[HSE06 on r²SCAN+rVV10 geometries] Ti/C co-substituted wurtzite Al0.67Sc0.33N (8.33% of cation sites Ti, 8.33% of anion sites C), zero pressure, single Al28Sc16Ti4C4N44 SQS realization, uniform (no nucleation or domain walls) switching through the layered hexagonal structure (remark: not checked against measurements): ferroelectric switching barrier = 63.7 meV per formula unit
[rev-vdW-DF2] bare Si(001)-2×1, band of the twist of BH2 bonded to Si and Sn (mixed with the bend of SiH bonded to B, two Si and Sn; one mode per cell) at the reacting site after the step BH3(g) → BH2* + H* (at the two atoms of one dimer (bare Si and bare Sn)), slab model with a cell area of 2.4 nm² (remark: the product may have lower forms): vibrational frequency in the harmonic approximation = 635 cm-1
[rev-vdW-DF2 with HSE06 band edges] rhombohedral bismuth triselenide, fluorine-on-selenium substitution, 6c Wyckoff site, 3 Bi neighbors at an average of 2.85 Å, chemical potentials referenced to the elemental phases (Δμi = 0) (remark: not checked against measurements): defect formation energy at mid-gap = -2.24 eV, stable charge state q at midgap EF = 1 e
[rev-vdW-DF2] adsorbed HCl on Ru(0001) with preadsorbed O at 9.8 atoms/nm², periodic surface cell of 1.02 square nanometres (remark: this method missed its lab check on clean surfaces): chemisorption or physisorption energy (negative if bound) = -0.64 eV
[ωB97X-D3(BJ)] the gas-phase silylation CoCl2 + SiH2Cl2 → Co(SiHCl2)Cl + HCl: interatomic distance R(H-Cl) of the newly created bond in the second product = 1.28 Å, MBO of the newly formed H–Cl bond in product 2 = 0.99
[HSE] rutile germanium oxide, nickel-on-germanium substitution, charge -2, spin 1, about D2h symmetry, nucleus: O with 2 Ge at 1.81 Å and 1 Ni at 1.99 Å, 1.99 Å from the atom with the most spin, mean of 4 alike (remark: the sign means little, as η is near 1): quadrupolar coupling constant χ of oxygen-17 = -7.22 MHz, η_EFG = 0.93
[GGA-PBEsol] OH-terminated amorphous SiO2 (4.1 OH nm⁻²), band of the torsion of CH3 bonded to C (mixed with the Hf-N stretch of N bonded to two C and Hf; one mode per cell) at the reacting site after the step (O)2Hf(NEtMe)2* + H2O → (O)2Hf(NEtMe)(OH)* + HNEtMe (earlier: Hf(NEtMe)4 binds at O-H and loses NEtMe as HNEtMe, then the grafted group loses NEtMe as HNEtMe to another O-H), slab model with a cell area of 1.5 nm² (remark: not checked against measurements; one small patch, and a learned potential made the glass; the product may have lower forms): surface-normal component of the infrared intensity per cell = 1.1 km/mol
[GGA-PBEsol] NaCl-type ZnO with Hf on 4.17% of cation sites, compensated by 4.17% cation-site vacancies, zero stress, one Zn44Hf2O48 special quasirandom structure (SQS) (remark: not checked against measurements): lattice parameter a = 4.272 Å
[PBE0-D3(BJ)//ωB97X-D3(BJ)] gas-phase abstraction Ti(CH3CH(CH3)O)4 + H → Ti(CH3CH(CH2)O)(CH3CH(CH3)O)3 + H2 (remark: the same calculation in ωB97M-V missed its lab check on activation energies): ΔH‡(298 K) relative to separated reactants on the doublet surface = 26.1 kJ mol⁻¹
[LAK on r²SCAN geometries] amorphous ternary oxide containing indium and zinc in a mole ratio of 1 to 3, O atom (bonded to 4 Zn; 2.85 Å from the defect) at an O vacancy holding one H (charge -1; as H on metal; the missing O was bonded to 1 In and 3 Zn; nearest metals Zn at 1.5 Å, Zn at 1.9 Å, In at 2.2 Å, Zn at 2.7 Å and Zn at 2.9 Å) (remark: such values missed their lab check; a learned potential made the glass; it may ionize in a larger cell; metals trap two of the electrons, and in HSE06 such forms are almost never as stable as charge +1): ¹⁷O quadrupolar coupling constant C_Q = -1.71 MHz
[ωB97X-D3(BJ)] gaseous Hf(allyl)(NMe2)3, name: (allyl)tris(dimethylamido)hafnium: shortest central atom–ligand distance d(Hf–C) = 2.324 Å, longest Hf(center)–C(ligand) distance = 2.697 Å, shortest central atom–ligand distance d(Hf–N) = 2.030 Å, longest Hf(center)–N(ligand) distance = 2.058 Å, narrowest N–Hf–N angle = 102 °, largest N–Hf–N bond angle = 110 °
[r²SCAN+rVV10] a-ZrO2, reaction Zr-O + HBr → Zr-Br + H-O of one molecule with one Zr-O bond, one scissile bond of 1.96 Å selected for a low-lying transition state, with 6 O around the target Zr and 2 Zr around the leaving O, whose other bond is at 146° to it (remark: barely checked against measurements; a learned potential made the glass; other bonds change too; probably about 0.2 eV too low, to judge by coupled cluster on molecules; the search is unsure in glasses with a metal): energy of the transition state with respect to the separated reactants (free molecule and glass) = 1.22 eV
[RPBE on r²SCAN geometries] niobium disilicide (P6222), lithium-on-niobium substitution (remark: not checked against measurements): defect formation energy of dissolved Li, chemical potentials fixed by bulk Li and bulk Nb = 2.41 eV
[DD-PBE0 on HSE06 geometries] hafnium zirconate (Pc), tungsten-on-hafnium substitution adjacent to a gallium-on-hafnium substitution, polar orthorhombic phase, Hf and Zr in alternate (001) planes, charge -2, spin 3/2, about C1 symmetry, nucleus: Zr with 7 O at 2.04 to 2.25 Å, 3.43 Å from the atom with the most spin (remark: hardly checked against measurements for such a metal; the isotropic part is numerically unsure by about 3 MHz; the isotropic part lacks core polarization): ⁹¹Zr Fermi contact term A_iso = -5.48 MHz
[r²SCAN with semicore states] amorphous ternary oxide containing indium and gallium in a mole ratio of 1 to 5, O atom (bonded to 3 Ga at 1.81 to 1.91 Å), no defects, quench #5 (remark: such values missed their lab check; a learned potential made the glass): ¹⁷O quadrupolar coupling constant C_Q = 5.67 MHz
[RPBE] O vacancy near the interface of amorphous HfO2 on one-layer WS2, 3.2 Å into the amorphous HfO2 from interface 1, total charge 0, reaction: among the atoms of the O vacancy + H2, a step that breaks Hf-H and forms Hf-H (remark: one path at one site in one model; a more direct path may be much lower; the start was held apart, and is no minimum; a doubtful saddle; no saddle lies above both ends; not checked against measurements): forward reaction barrier = 0.00 eV
[ωB97X-D3(BJ)] gaseous CoF(iPr-amd)⁺, quintet, cation of: (N,N'-diisopropylacetamidinato)fluorocobalt (remark: a ground state's spin is unsure): net Hirshfeld charge on the Co atom = 0.58 e, net Hirshfeld charge on the F atom = -0.30 e, Hirshfeld charge on the iPr-amd (N,N'-diisopropylacetamidinato) ligand = 0.72 e, Hirshfeld spin population on the Co atom = 2.77, Hirshfeld spin population on the F atom = 0.15, Hirshfeld spin population on the N,N'-diisopropylacetamidinato ligand = 1.08
[RPBE//rev-vdW-DF2] adsorbed SiH3N(CH3)2 splitting into adsorbed N(CH3)2 and adsorbed SiH3 on the Si-terminated (10-12) facet of TaSi2, precovered with 7.9 CH3O nm⁻², periodic surface cell of 1.53 square nanometres (remark: the layer has a lower arrangement that the search missed; the surface itself rearranges; counts from the reactant's rearranged layer; the top may be too high, as its layer is in a higher form than the reactant's; the search may have missed a lower arrangement of the layer; may include a further rebuilding of the surface; only an estimate, as no saddle converged; it binds differently on the clean surface): change in transition-state energy from the clean surface, with both energies relative to the gas = 3.28 eV
[HSE] O-site N near the a-SiO2/a-InGaZnO4 interface, 3.0 Å into the amorphous InGaZnO4 from interface 1, at a site bonded to 1 Ga + 1 In + 2 Zn, Fermi level at the VBM of amorphous InGaZnO4, against N2 molecules and O2 molecules (remark: one site in one model; includes a wider rearrangement of the stack; an unsure charge correction; its depth differs with its charge; not checked against measurements): E^f (q = +3) = -1.48 eV
[HSE] O vacancy with Mg in place of Hf beside it near the interface of monoclinic HfO2(001) on amorphous SiO2, 0.2 Å from interface 1 in m-HfO2 (remark: one site in one model; shallow levels aren't counted; the defect moves or rebonds away from this site; a nearby site is lower; a lower state of another sort isn't counted): lowest-formation-energy charge state at the VBM of monoclinic HfO2 = 2 e, stable charge state at EF = E_CBM of monoclinic HfO2 = -2 e
[HSE06 ΔSCF on r²SCAN geometries] amorphous ternary oxide containing gallium and zinc in a mole ratio of 1 to 1, O atom (neighbours Ga at 1.81 Å (which has 4 O), Ga at 1.84 Å (4 O), Zn at 2.11 Å (4 O); 3.52 Å from the defect) at an O vacancy (charge +2; the missing O was bonded to 2 Ga and 1 Zn; nearest metals Zn at 2.5 Å, Ga at 2.9 Å, Ga at 2.9 Å, Zn at 2.9 Å and Ga at 3.1 Å) (remark: not checked against measurements; a learned potential made the glass; includes a lasting rearrangement of the glass; without the cell's charged background, about 0.2 eV higher per unit of positive charge): O 1s core-level binding energy shift relative to the O average in the defect-free film = -0.43 eV
[GGA-PBEsol] RuO2(110)-supported Zn_3 cluster (bare support), most stable isomer not lying flat on the surface (remark: the slab's magnetism may be an artefact; the heaped form may be barely stable, or a saddle): smallest Zn-Zn separation within the cluster = 2.37 Å, shortest bond length to surface O = 1.91 Å, Bader net charge on the supported cluster (positive = electron-deficient) = 1.03 e, Hirshfeld net spin population N↑ − N↓ of the cluster = 0.0 Bohr magnetons, cluster–substrate binding energy excluding the relaxation of the detached cluster (positive = bound) = 2.00 eV
[LAK on r²SCAN geometries] zinc-blende SiC (3C, F-43m) containing 7.6×10²⁰ Se atoms/cm³ in place of 1.56% of the C atoms, periodic dopants in charge state q = 0, undoped lattice parameters from r2SCAN, w/o SOC (remark: not checked against measurements; the Fermi level is uncertain): Fermi level relative to the conduction band minimum = 0.486 eV
[LAK ΔSCF on r²SCAN geometries] amorphous ternary oxide containing gallium and zinc in a mole ratio of 5 to 1, Ga atom (neighbours O at 1.90, 1.92, 1.94 and 2.05 Å; H at 1.60 Å; nearest metal Ga at 2.80 Å; 1.6 Å from the defect) at two interstitial H from a split H2 (charge 0; as one H on metal and a hydroxyl; the metals nearest to either H are Ga at 1.6 Å, Ga at 2.4 Å, Ga at 2.5 Å, Zn at 2.8 Å and Ga at 3.0 Å) (remark: not checked against measurements; a learned potential made the glass): Ga 2p core-level binding energy shift relative to the Ga average in the defect-free film = -0.50 eV